## low-density amorphous InGaZnO₄ (5.53 g/cm³), O atom (bonded to 2 In and 1 Ga; 2.80 Å from the defect) at an O vacancy (charge 0; the missing O was bonded to 3 In and 1 Ga; nearest metals In at 1.5 Å, Ga at 1.8 Å, In at 2.6 Å, In at 2.7 Å and Ga at 3.2 Å)
DFT-r2SCAN results
remark: such values missed their lab check; a learned potential made the glass; includes a lasting rearrangement of the glass
electric quadrupole coupling constant C_Q of the O-17 nucleus: 6.56 MHz
asymmetry ηQ of the quadrupole coupling tensor: 0.11

## NiAs-type NiSb
RPBE results
remark: not checked against measurements
total EPC strength λ: 0.321
λtr along the a axis: 0.349
λtr along the c axis: 0.394
logarithmically averaged phonon energy ħω_log: 13.0 meV

## a-Si₃N₄ with 4.3 NH₂/nm² and 4.3 NH/nm², reaction N-H* + RuCp2 → N-Ru(C5H5)* + CpH (RuCp2 = bis(cyclopentadienyl)ruthenium) at a full inhibitor layer of acetic acid (bound by AcOH + NH2* → C2H3O2* + NH3; 4.3 per nm²), less one molecule per cell,, 10 Pa gas pressure, 1.16 nm² cell
transition-state theory on optB88-vdW//r2SCAN+rVV10 results
remark: not checked against measurements; its edge-sharing tetrahedra may be unusually reactive; one patch of a glass that a learned potential made; the slab has a lower form; with estimated vibrations
log10 of the net rate per site in s⁻¹ at 150 °C, ignoring competing reactions: -27.4
log10 of the net rate per site in s⁻¹ at 250 °C, ignoring competing reactions: -22.3
log10 of the net rate per site in s⁻¹ at 350 °C, ignoring competing reactions: -18.8

## amorphous InGaZnO_x (In/Ga/Zn molar ratio 5/1/3), Zn atom (bonded to 5 O; 3.88 Å from the defect) at interstitial H (charge +1; as a hydroxyl; nearest metals Zn at 2.3 Å, Zn at 2.6 Å, In at 2.6 Å, In at 2.6 Å and Ga at 2.8 Å)
DFT-r2SCAN results
remark: such values missed their lab check; a learned potential made the glass; the sign means little, as η is near 1
electric quadrupole interaction constant C_Q(⁶⁷Zn): 19.1 MHz
asymmetry ηQ of the quadrupole coupling tensor: 0.91

## Ge-alloyed polar Pca2₁ Hf₀.₅Zr₀.₅O₂ with Ge on 6.25% of cation sites, +1% biaxially strained (111) film, disorder represented by a single Hf₁₅Zr₁₅Ge₂O₆₄ SQS, concerted polarization flip, polar and spacer layers exchanging roles
HSE06 on r2SCAN+rVV10 geometries results
remark: another path to the same state is lower
calculated bandgap energy (at the transition state): 5.80 eV

## gas-phase reaction MoOCl4 + SiF(OSiH3)3 → Mo(OSi(OSiH3)3)Cl4F, second reactant: a molecular model of a fluoride; surface modeled: silica
ωB97X-D3(BJ) results
ΔS‡ (298 K, 1 bar, singlet path, vs. separated reactants): -210.8 J/(mol K)
zero-point energy of the singlet transition state relative to the separated reactants: 3.6 kJ mol⁻¹

## pristine Cu(111), reaction RuO4 → RuO3* + O* at a full inhibitor layer of benzenethiol (bound by PhSH → C6H5S* + ½ H2; 5.4 per nm²), 10 Pa gas pressure, 1.48 nm² cell
transition-state theory on optB88-vdW//r2SCAN+rVV10 results
remark: not checked against measurements; from a constrained structure, not a true saddle; the adsorbed precursor is ionized, so this holds only at about one per cell; the final products' energy is unknown; the top may be a constrained point on the way into the layer; with estimated vibrations
log10 of the net rate per site in s⁻¹ at 150 °C, ignoring competing reactions: -36.7
log10 of the net rate per site in s⁻¹ at 250 °C, ignoring competing reactions: -29.5
log10 of the net rate per site in s⁻¹ at 350 °C, ignoring competing reactions: -24.7

## baddeleyite-type HfO₂, vacant O lattice site, 4-fold coordinated O site, charge state 0, defect density 1e20 cm^-3
r2SCAN + T-matrix and Boltzmann transport results
remark: this method missed its lab check; the host's anharmonic force constants fit less well than usual; a lower structure may have been missed; this charge state may not be the stable one
⟨τph-def⁻¹⟩ at 1.5 THz: 0.85 ns⁻¹
⟨τph-def⁻¹⟩ at 2 THz: 3.2 ns⁻¹
⟨τph-def⁻¹⟩ at 3 THz: 15 ns⁻¹
⟨τph-def⁻¹⟩ at 4 THz: 22 ns⁻¹
⟨τph-def⁻¹⟩ at 6 THz: 18 ns⁻¹
⟨τph-def⁻¹⟩ at 8 THz: 18 ns⁻¹